Computed values

## gaseous SiMe(NC4H8), name: methyl(pyrrolidino)silicon
binary-encounter-Bethe (BEB) theory on Hartree-Fock orbitals with an ωB97M-V threshold results
remark: this method missed its lab check
maximum total EI cross section: 18.3 Å²

## anatase TiO2 [I41/amd], vanadium (V, which isn't a vacancy) on Ti's site, charge +2, spin 1/2, about C1 symmetry, nucleus: O with 1 V at 1.91 Å and 2 Ti at 1.99 to 2.01 Å, 2.64 Å from the atom with the most spin
hybrid DFT (HSE06) results
remark: a lower, rearranged state exists
¹⁷O HFC principal value A_ii (lowest in magnitude): -2.52 MHz
¹⁷O principal hyperfine coupling constant (middle by magnitude): -2.79 MHz
¹⁷O A-tensor eigenvalue of largest magnitude: -22.6 MHz
core contribution to the ¹⁷O Fermi contact term: 5.50 MHz

## zincblende GaAs [F4̄3m], Rh dopant on a Ga site, overall spin moment 1 μB when the defect charge is +1, 2 μB when it is 0
DD-r²SCAN results
remark: the spin is unsure
(1+/0) thermodynamic transition level above the valence band edge: 0.41 eV
(1+/0) thermodynamic transition level below the conduction band edge: 0.94 eV

## wz-GaN with a cation-site In concentration of 8.33%, (0001) film, biaxial strain ε = -2%, one Ga₄₄In₄N₄₈ quasirandom cell, lowest-lying unconstrained +P to −P path found, 48 f.u.
DFT (r2SCAN) results
remark: not checked against measurements
switching barrier E_b: 121.9 meV per formula unit

## beta-SiC, Ru dopant on a Si site, 3C, charge state +1, spin-1/2, near-D2d point group
DD-PBE0 on HSE06 geometries results
total spin-up minus spin-down population of the C atoms: 0.18 electrons
total spin-up minus spin-down population of the Ru atoms: 0.67 electrons
total spin-up minus spin-down population of the Si atoms: 0.15 electrons

## ZnO(0001) (wurtzite, hydroxylated, 5.6 bridging OH/nm²), intact adsorbed HNMe2, adsorbed at an areal density of 0.92/nm²
r²SCAN on r²SCAN+rVV10 geometries results
remark: the slab has an unscreened polarization field; a bond of the surface opens
vacuum level (VL) shift due to the adsorbate, referenced to the adsorbate-free surface: -0.13 eV

## bare NiSi (010) substrate (Pnma axes, b < a, c), surface Si atom (bonded to 4 Ni and Si, and to B of the adsorbate; 0.1 Å below the adsorbate-free surface's top heavy atom) beside intact adsorbed BH3, adsorbed at an areal density of 0.89/nm²
r²SCAN ΔSCF on r²SCAN+rVV10 geometries results
remark: its lab check passed, but had no case like this; the thin slab distorts; the surface is metastable, as it has a lower form
Si 2p3/2 core-level binding energy relative to E_F (calibrated against one experimental peak): 99.97 eV
E_B(Si 2p3/2) − E_B(substrate Si 2p3/2): 0.40 eV
Si 2p3/2 initial-state shift vs. the substrate line: 0.34 eV
final-state relaxation term in BE(Si 2p3/2) − BE(substrate Si 2p3/2): 0.06 eV

## perovskite (SrHfO₃)_8 containing 1 Hf-site Zn and 2 Sr-site La, lowest-energy config. found, stress = 0, SG P1, pseudocubic a ≤ b ≤ c
DFT (LDA) results
remark: the same calculation in PBEsol on the r2SCAN+rVV10 structure missed its lab check
optical dielectric constant along the a axis: 4.54
ε_∞ along b: 4.61
high-frequency relative permittivity parallel to the c axis: 4.59